| formula | symmetry | system | method | remark | result | experiment |
|---|---|---|---|---|---|---|
| Mg2YSbO6 | R3 | using the YCd2SbO6 cell parameters | r2SCAN+D3(BJ) | - | lowest zone-center optical phonon frequency (negative if imaginary) 145.2 1/cm; average high-frequency dielectric constant 3.635; mean long-wavelength refractive index 1.907; refractive index difference n_e − n_o -0.040 | - |
| ordered Cd0.75Hg0.25S | P-43m | - | PET-MAD-S 1.6 (machine-learned potential) | - | lowest zone-center optical phonon frequency (negative if imaginary) 29.27 1/cm; κ_l,avg (300 K) 1.951 W/mK; average κ_L at 300 K (isotopically pure) 1.984 W/mK | - |
| GaB3Sb2As2 | Cm | under uniaxial strain of -1% in the [010] direction | GGA-PBEsol | - | lowest zone-center optical phonon frequency (negative if imaginary) 42.41 1/cm | - |
| Zn3CdS3Te | Cm | under uniaxial strain of +3% in the [100] direction | PET-OMAD-S (machine-learned potential) | - | lowest zone-center optical phonon frequency (negative if imaginary) 35.65 1/cm | - |
| AgNCO | P2_1/m | (001) in-plane biaxial strain of +2% | r2SCAN+D3(BJ) | - | lowest zone-center optical phonon frequency (negative if imaginary) 34.01 1/cm | - |
| orthorhombic tridymite (SiO2) | C222_1 | under uniaxial strain of -3% in the [001] direction | r²SCAN | - | lowest zone-center optical phonon frequency (negative if imaginary) 52.07 1/cm | - |
| Co2C | Pnnm | - | MACE-MPA-0 (machine-learned potential) | - | lowest zone-center optical phonon frequency (negative if imaginary) 89.73 1/cm | - |
| Cd2Pb2SeS3 | C2 | - | HISS | - | lowest zone-center optical phonon frequency (negative if imaginary) -59.42 1/cm | - |
| Cu2Mo3 | I4/mmm | - | SevenNet-l3i5 (machine-learned potential) | doubtful: it relaxed to a cell whose proportions differ from the given one's by over 8% | lowest zone-center optical phonon frequency (negative if imaginary) 107.4 1/cm | - |
| PdLi2O2 | Immm | - | r²SCAN | - | lowest zone-center optical phonon frequency (negative if imaginary) 235.5 1/cm; κ_l,avg (300 K) 23.14 W/mK; average κ_L at 300 K (isotopically pure) 24.08 W/mK | - |
| InCu2 | C2/c | (010) in-plane biaxial strain of +1.2% | CHGNet 0.3.0 (machine-learned potential) | - | lowest zone-center optical phonon frequency (negative if imaginary) 10.60 1/cm | - |
| In3Pd2 | P-3m1 | - | HSE03 | - | lowest zone-center optical phonon frequency (negative if imaginary) 87.54 1/cm | - |
| Al2Ag3TaTi4 | P4mm | - | GGA-PBEsol | - | lowest zone-center optical phonon frequency (negative if imaginary) 52.10 1/cm; phonon-induced electrical resistivity parallel to the basal plane at 300 K 29.14 micro-ohm cm; phonon-limited resistivity along the c axis at 300 K 126.2 micro-ohm cm; dimensionless electron–phonon coupling λ_el-ph 0.536; electronic MFP λ_e (T = 300 K) 2.842 nm | - |
| AlLuK2O4 | P2/m | - | MACE-MPA-0+D3(BJ) (machine-learned potential) | - | lowest zone-center optical phonon frequency (negative if imaginary) 50.13 1/cm | - |
| ScNiF6 | R-3 | - | GGA-PBEsol | doubtful | lowest zone-center optical phonon frequency (negative if imaginary) 65.27 1/cm | - |
| MoTaCSe2 | P3m1 | - | rVV10 | - | lowest zone-center optical phonon frequency (negative if imaginary) 101.5 1/cm | - |
| 10H-ZnS | - | under biaxial strain of -2.4% in the (0001) plane, other dimensions fixed | GGA-PBEsol | - | lowest zone-center optical phonon frequency (negative if imaginary) 26.46 1/cm; average high-frequency dielectric constant 6.091; mean long-wavelength refractive index 2.468; refractive index difference n_e − n_o 0.033 | unstrained ZnS (sphalerite, F-43m): electronic permittivity 5.2, refractive index 2.368 (visible); unstrained ZnS (wurtzite, P63mc): size of the birefringence 0.004 (single crystal, at 1400 nm) |
| NaGeAs | R3m | - | PET-OMat-S (machine-learned potential) | - | lowest zone-center optical phonon frequency (negative if imaginary) 97.06 1/cm; κ_l,avg (300 K) 3.895 W/mK; lattice contribution to the thermal conductivity normal to the c axis at 300 K 5.044 W/mK; lattice thermal conductivity in the c direction at 300 K 1.597 W/mK; average κ_L at 300 K (isotopically pure) 3.966 W/mK | - |
| IrNbTaTi | F-43m | - | PET-MAD-S 1.6 (machine-learned potential) | - | lowest zone-center optical phonon frequency (negative if imaginary) 126.8 1/cm | - |
| Au5Nb | Cmmm | under uniaxial strain of -2.4% in the [001] direction | MACE-MPA-0 (machine-learned potential) | doubtful: it relaxed to a cell whose proportions differ from the given one's by over 8% | lowest zone-center optical phonon frequency (negative if imaginary) 59.16 1/cm | - |
| Rb2TeCl4I2 | I4/m | - | r²SCAN | - | lowest zone-center optical phonon frequency (negative if imaginary) 30.90 1/cm; average high-frequency dielectric constant 3.550; mean long-wavelength refractive index 1.884; refractive index difference n_e − n_o 0.270 | - |
| YNa2KCl6 | R3 | - | PET-OMAD-S (machine-learned potential) | - | lowest zone-center optical phonon frequency (negative if imaginary) 61.27 1/cm | - |
| CuCo3Ti4 | Pmmm | - | PET-OMat-S (machine-learned potential) | - | lowest zone-center optical phonon frequency (negative if imaginary) -27.29 1/cm | - |
| In2CuAg3 | Pm | - | HSE | - | lowest zone-center optical phonon frequency (negative if imaginary) 56.30 1/cm | - |